First-principles data

With LDA, we obtain for HfTiO4 [P21212] a calculated min. direct gap of 2.703 eV.